Simulation summary

1. ZnFe9Ge2 (space group I4/mmm): r²SCAN mean atoms-in-molecules (AIM) basin volume for Fe 11.5 Å^3, mean atoms-in-molecules (AIM) basin volume for Zn 12.0 Å^3, mean atoms-in-molecules (AIM) basin volume for Ge 14.7 Å^3
2. NdCd (space group Pm-3m): r²SCAN mean atoms-in-molecules (AIM) basin volume for Nd 24.6 Å^3, mean atoms-in-molecules (AIM) basin volume for Cd 32.0 Å^3
3. MoDy2O6 (space group C2/c): r²SCAN mean atoms-in-molecules (AIM) basin volume for Dy 13.1 Å^3, mean atoms-in-molecules (AIM) basin volume for Mo 9.3 Å^3, mean atoms-in-molecules (AIM) basin volume for O 13.1 Å^3
4. Co14La2B (space group P42/mnm): r²SCAN mean atoms-in-molecules (AIM) basin volume for La 20.1 Å^3, mean atoms-in-molecules (AIM) basin volume for Co 12.4 Å^3, mean atoms-in-molecules (AIM) basin volume for B 8.8 Å^3
5. Ir3Sc2Si (space group R-3m): r²SCAN mean atoms-in-molecules (AIM) basin volume for Sc 10.4 Å^3, mean atoms-in-molecules (AIM) basin volume for Ir 21.4 Å^3, mean atoms-in-molecules (AIM) basin volume for Si 10.5 Å^3
6. Ag2CuPd8 (space group C2/m): r²SCAN mean atoms-in-molecules (AIM) basin volume for Pd 15.5 Å^3, mean atoms-in-molecules (AIM) basin volume for Cu 11.3 Å^3, mean atoms-in-molecules (AIM) basin volume for Ag 15.1 Å^3
7. Tl3LaNp2S6 (space group C2/m): r²SCAN+rVV10 mean atoms-in-molecules (AIM) basin volume for Tl 30.7 Å^3, mean atoms-in-molecules (AIM) basin volume for La 21.2 Å^3, mean atoms-in-molecules (AIM) basin volume for Np 21.1 Å^3, mean atoms-in-molecules (AIM) basin volume for S 29.4 Å^3
8. V6CrFe (space group Cmmm): r²SCAN mean atoms-in-molecules (AIM) basin volume for V 12.0 Å^3, mean atoms-in-molecules (AIM) basin volume for Cr 14.1 Å^3, mean atoms-in-molecules (AIM) basin volume for Fe 15.8 Å^3
9. Zr3CTe3 (space group P21/m): r²SCAN mean atoms-in-molecules (AIM) basin volume for Zr 14.5 Å^3, mean atoms-in-molecules (AIM) basin volume for C 16.9 Å^3, mean atoms-in-molecules (AIM) basin volume for Te 34.6 Å^3
10. ZnY3N (space group Pnma): r²SCAN mean atoms-in-molecules (AIM) basin volume for Y 17.5 Å^3, mean atoms-in-molecules (AIM) basin volume for Zn 37.6 Å^3, mean atoms-in-molecules (AIM) basin volume for N 16.1 Å^3
11. HfIn2HgBr6 (space group P1): r²SCAN+rVV10 mean atoms-in-molecules (AIM) basin volume for Hg 33.0 Å^3, mean atoms-in-molecules (AIM) basin volume for In 28.8 Å^3, mean atoms-in-molecules (AIM) basin volume for Hf 12.5 Å^3, mean atoms-in-molecules (AIM) basin volume for Br 34.6 Å^3
12. CsK2ScCl6 (space group R3): r²SCAN+rVV10 mean atoms-in-molecules (AIM) basin volume for Cs 38.8 Å^3, mean atoms-in-molecules (AIM) basin volume for K 21.7 Å^3, mean atoms-in-molecules (AIM) basin volume for Sc 9.7 Å^3, mean atoms-in-molecules (AIM) basin volume for Cl 36.1 Å^3
13. Zn12Cu5Ba2 (space group R-3m): r²SCAN mean atoms-in-molecules (AIM) basin volume for Ba 24.8 Å^3, mean atoms-in-molecules (AIM) basin volume for Cu 14.0 Å^3, mean atoms-in-molecules (AIM) basin volume for Zn 16.1 Å^3
14. FeV3N (space group Cmcm): r²SCAN mean atoms-in-molecules (AIM) basin volume for V 10.2 Å^3, mean atoms-in-molecules (AIM) basin volume for Fe 15.6 Å^3, mean atoms-in-molecules (AIM) basin volume for N 9.6 Å^3
15. IrMg4Sr (space group Pmma): r²SCAN mean atoms-in-molecules (AIM) basin volume for Sr 23.3 Å^3, mean atoms-in-molecules (AIM) basin volume for Mg 15.8 Å^3, mean atoms-in-molecules (AIM) basin volume for Ir 59.9 Å^3
16. AuCs2Cl5 (space group I4mm): r²SCAN+rVV10 mean atoms-in-molecules (AIM) basin volume for Cs 36.9 Å^3, mean atoms-in-molecules (AIM) basin volume for Au 20.4 Å^3, mean atoms-in-molecules (AIM) basin volume for Cl 30.1 Å^3
17. NiCu2Te4 (space group Imma): r²SCAN mean atoms-in-molecules (AIM) basin volume for Cu 14.9 Å^3, mean atoms-in-molecules (AIM) basin volume for Ni 12.5 Å^3, mean atoms-in-molecules (AIM) basin volume for Te 30.1 Å^3
18. ThBiNSe2 (space group P4/nmm): r²SCAN+rVV10 mean atoms-in-molecules (AIM) basin volume for Bi 24.5 Å^3, mean atoms-in-molecules (AIM) basin volume for Th 20.5 Å^3, mean atoms-in-molecules (AIM) basin volume for N 13.3 Å^3, mean atoms-in-molecules (AIM) basin volume for Se 32.8 Å^3
19. YAg2Al5 (space group Immm): r²SCAN mean atoms-in-molecules (AIM) basin volume for Y 17.4 Å^3, mean atoms-in-molecules (AIM) basin volume for Ag 29.7 Å^3, mean atoms-in-molecules (AIM) basin volume for Al 14.5 Å^3
20. In4CuZr5 (space group P4/mmm): r²SCAN mean atoms-in-molecules (AIM) basin volume for Zr 17.9 Å^3, mean atoms-in-molecules (AIM) basin volume for Cu 19.0 Å^3, mean atoms-in-molecules (AIM) basin volume for In 25.3 Å^3
21. Zn5Mg12Ba2 (space group R-3m): r²SCAN mean atoms-in-molecules (AIM) basin volume for Ba 30.9 Å^3, mean atoms-in-molecules (AIM) basin volume for Mg 13.6 Å^3, mean atoms-in-molecules (AIM) basin volume for Zn 39.3 Å^3
22. (C4H4N2)(C4H4O4) (space group P-1): r²SCAN+rVV10 mean atoms-in-molecules (AIM) basin volume for C 8.6 Å^3, mean atoms-in-molecules (AIM) basin volume for H 4.5 Å^3, mean atoms-in-molecules (AIM) basin volume for O 17.2 Å^3, mean atoms-in-molecules (AIM) basin volume for N 14.0 Å^3
23. Li3La2AlSn4 (space group P-4m2): r²SCAN mean atoms-in-molecules (AIM) basin volume for Li 3.5 Å^3, mean atoms-in-molecules (AIM) basin volume for La 25.7 Å^3, mean atoms-in-molecules (AIM) basin volume for Al 15.8 Å^3, mean atoms-in-molecules (AIM) basin volume for Sn 39.0 Å^3
24. Ba4Nb2WO12 (space group R3m): r²SCAN mean atoms-in-molecules (AIM) basin volume for Ba 21.7 Å^3, mean atoms-in-molecules (AIM) basin volume for Nb 9.2 Å^3, mean atoms-in-molecules (AIM) basin volume for W 8.9 Å^3, mean atoms-in-molecules (AIM) basin volume for O 13.2 Å^3
25. Ni3Pu (space group R-3m): r²SCAN mean atoms-in-molecules (AIM) basin volume for Pu 18.6 Å^3, mean atoms-in-molecules (AIM) basin volume for Ni 12.5 Å^3
26. Zr4NbC5 (space group I4/mmm): r²SCAN mean atoms-in-molecules (AIM) basin volume for Zr 11.3 Å^3, mean atoms-in-molecules (AIM) basin volume for Nb 11.6 Å^3, mean atoms-in-molecules (AIM) basin volume for C 14.0 Å^3
27. Fr3Sb (space group P63/mmc): r²SCAN+rVV10 mean atoms-in-molecules (AIM) basin volume for Fr 50.8 Å^3, mean atoms-in-molecules (AIM) basin volume for Sb 70.2 Å^3
28. SrRhIrSn2 (space group P4/nmm): r²SCAN mean atoms-in-molecules (AIM) basin volume for Sr 18.6 Å^3, mean atoms-in-molecules (AIM) basin volume for Rh 24.7 Å^3, mean atoms-in-molecules (AIM) basin volume for Ir 24.6 Å^3, mean atoms-in-molecules (AIM) basin volume for Sn 21.4 Å^3
29. BaTlIO6 (space group P-31c): r²SCAN mean atoms-in-molecules (AIM) basin volume for Tl 16.6 Å^3, mean atoms-in-molecules (AIM) basin volume for Ba 26.4 Å^3, mean atoms-in-molecules (AIM) basin volume for I 8.6 Å^3, mean atoms-in-molecules (AIM) basin volume for O 16.4 Å^3
30. ZnPt4Si3 (space group Pm): r²SCAN mean atoms-in-molecules (AIM) basin volume for Pt 19.9 Å^3, mean atoms-in-molecules (AIM) basin volume for Zn 11.0 Å^3, mean atoms-in-molecules (AIM) basin volume for Si 10.0 Å^3
31. ScCoAl (space group P-62m): r²SCAN mean atoms-in-molecules (AIM) basin volume for Sc 11.0 Å^3, mean atoms-in-molecules (AIM) basin volume for Co 24.4 Å^3, mean atoms-in-molecules (AIM) basin volume for Al 11.5 Å^3
32. C13H11Cl2N (space group P-1): r²SCAN+rVV10 mean atoms-in-molecules (AIM) basin volume for C 9.2 Å^3, mean atoms-in-molecules (AIM) basin volume for H 6.5 Å^3, mean atoms-in-molecules (AIM) basin volume for N 16.2 Å^3, mean atoms-in-molecules (AIM) basin volume for Cl 28.9 Å^3